Within DD-RSH-CAM, a nickel-on-magnesium substitution in B1 magnesium oxide (remark: less sure for a partly filled d or f shell; the host's gap may be too wide; this method missed its lab check) is found to have a (2+/+) level relative to the valence band maximum of 0.30 eV, a (2+/+) level's depth below the conduction band minimum of 8.22 eV, a (+/0) level relative to the valence band maximum of 1.82 eV, a (+/0) level's depth below the conduction band minimum of 6.70 eV, a (0/-) level relative to the valence band maximum of 7.96 eV and a (0/-) level's depth below the conduction band minimum of 0.57 eV.